Simulation summary

rhombohedral Ga5P2As3 in #160, point defect C_{P} (site 2 of 2), 1 out of 8 by PBE (remark: doubtful: it includes the strain energy of another functional's geometry) => substitutional energy 3.00 eV
Ti2PbC MAX phase, point defect Mg_{Ti}, 1 out of 16 by LDA (remark: doubtful: it includes the strain energy of another functional's geometry) => substitutional energy 1.80 eV